First-principles data

[r2SCAN+rVV10] free-standing brookite TiO2(010) slab with 8 cation layers, Miller indices referred to a 9.2 × 5.4 × 5.1 Å cell, clean surface (remark: not checked against measurements; these methods wrongly put other TiO2 phases below rutile): relative energy with respect to the bulk rutile phase (P42/mnm) = 219.1 meV per cation, bulk energy difference ΔE (parent crystal minus P42/mnm rutile) = -15.8 meV per cation